{"compound": "α-aluminum oxide", "system": "Zn_{Al}-Ga_{Al} complex", "method": "hybrid DFT (HSE06)", "(0/+1) defect level above the top of the valence band [eV]": 0.60, "(0/+1) defect level below the bottom of the conduction band [eV]": 7.51, "(−1/0) defect level above the top of the valence band [eV]": 1.02, "(−1/0) defect level below the bottom of the conduction band [eV]": 7.09}
{"compound": "hexagonal magnesium cyanamide (MgCN2)", "space_group": "P63/mmc", "system": "point defect Cu_{i}", "method": "r2SCAN with HSE06 band edges", "remark": "further charges may be stable", "(−1/+1) defect level above the top of the valence band [eV]": 3.48, "(−1/+1) defect level below the bottom of the conduction band [eV]": 1.49}
{"compound": "orthorhombic CaAg2SiSe4", "space_group": "I222", "system": "point defect P_{Si}", "method": "r2SCAN+rVV10 with HSE06 band edges", "(−1/+1) defect level above the top of the valence band [eV]": 0.15, "(−1/+1) defect level below the bottom of the conduction band [eV]": 0.65}
{"compound": "triclinic C2H4CdN8O2", "space_group": "P-1", "system": "point defect V_{N}, site multiplicity 2, Wyckoff letter i, coordinates 0.24, 0.89, 1.0", "method": "r2SCAN+rVV10 with HSE06 band edges", "(0/+1) defect level above the top of the valence band [eV]": 0.81, "(0/+1) defect level below the bottom of the conduction band [eV]": 4.03, "(−1/0) defect level above the top of the valence band [eV]": 3.02, "(−1/0) defect level below the bottom of the conduction band [eV]": 1.83}